According to PET-OMat-S (machine-learned potential), Hf2N2Se [#194] (remark: without LO-TO splitting) has a highest-frequency Γ mode without LO–TO splitting of 641 cm-1.
At the PBEsol level, Al2RhPt [#119] (remark: without LO-TO splitting) shows a highest-frequency Γ mode without LO–TO splitting of 321 cm-1.
At the r2SCAN level, ScMoV4 [F-43m] (remark: without LO-TO splitting) shows a highest-frequency Γ mode without LO–TO splitting of 308 cm-1.
At the PBEsol level, Rb4AuHCl2 [P2/m] (remark: without LO-TO splitting) shows a highest-frequency Γ mode without LO–TO splitting of 423 cm-1.
According to PET-OMat-S (machine-learned potential), Ga3RuCa2 [#166] (remark: without LO-TO splitting) has a highest-frequency Γ mode without LO–TO splitting of 226 cm-1.
According to SevenNet-0 (machine-learned potential), Zn5HgMg2Se8 [#156] (-1.5% uniaxial strain along [11-20]) (remark: without LO-TO splitting) has a highest-frequency Γ mode without LO–TO splitting of 279 cm-1.
At the GAM level, CsNbCl6 [R-3] (at 8 GPa) (remark: without LO-TO splitting) shows a highest-frequency Γ mode without LO–TO splitting of 378 cm-1.
According to HSE06, Al5GaNAs5 [#156] (remark: without LO-TO splitting) has a highest-frequency Γ mode without LO–TO splitting of 737 cm-1.
At the PBEsol level, HfTaNbC2 [Imm2] (remark: without LO-TO splitting) shows a highest-frequency Γ mode without LO–TO splitting of 654 cm-1.
According to r2SCAN, AlTl3Ca2 [#8] (remark: without LO-TO splitting) has a highest-frequency Γ mode without LO–TO splitting of 238 cm-1.
At the MACE-MPA-0+D3(BJ) (machine-learned potential) level, TiZrSe4Br4 [#5] (on the lattice of ZrTiS4Br4) (remark: without LO-TO splitting) shows a highest-frequency Γ mode without LO–TO splitting of 299 cm-1.
According to r2SCAN, ZnCuPtSr [#160] (+2.4% uniaxial strain along [1-100], other dimensions held) (remark: without LO-TO splitting) has a highest-frequency Γ mode without LO–TO splitting of 213 cm-1.
At the r2SCAN level, MnP-type VS (+2.25% shear strain between [001] and [100]) (remark: without LO-TO splitting) shows a highest-frequency Γ mode without LO–TO splitting of 416 cm-1.
According to PBEsol, Fe3Ru3TiHf2Si3 [#44] (remark: without LO-TO splitting) has a highest-frequency Γ mode without LO–TO splitting of 351 cm-1.
At the r2SCAN level, LaRhAs [I41md] (-0.75% biaxial strain in the (001) plane) (remark: without LO-TO splitting) shows a highest-frequency Γ mode without LO–TO splitting of 243 cm-1.
At the HSE06 level, Al3PtRhRu [#38] (remark: without LO-TO splitting) shows a highest-frequency Γ mode without LO–TO splitting of 353 cm-1.
According to PBEsol, Pb5ZnS3Se3 [R3] (remark: without LO-TO splitting) has a highest-frequency Γ mode without LO–TO splitting of 215 cm-1.
At the HSE06 level, TaCuZn2 [P4mm] (remark: without LO-TO splitting) shows a highest-frequency Γ mode without LO–TO splitting of 209 cm-1.
According to PBEsol, ZnAg2Cl4 [#121] (remark: without LO-TO splitting) has a highest-frequency Γ mode without LO–TO splitting of 286 cm-1.
According to r2SCAN, Zn4MgSe5 [#119] (remark: without LO-TO splitting) has a highest-frequency Γ mode without LO–TO splitting of 338 cm-1.
At the r2SCAN level, Al4CdP4Te [#160] (remark: without LO-TO splitting) shows a highest-frequency Γ mode without LO–TO splitting of 453 cm-1.
According to HSE12s, InZnRh2 [#123] (on the lattice of Rh2ZnAl) (remark: without LO-TO splitting) has a highest-frequency Γ mode without LO–TO splitting of 263 cm-1.
According to MACE-MPA-0 (machine-learned potential), Co3ScB2 [#191] (+1% uniaxial strain along [11-20]) (remark: without LO-TO splitting) has a highest-frequency Γ mode without LO–TO splitting of 698 cm-1.
According to PBEsol, PdPtTa2 [#65] (+1% biaxial strain in the (001) plane) (remark: without LO-TO splitting) has a highest-frequency Γ mode without LO–TO splitting of 194 cm-1.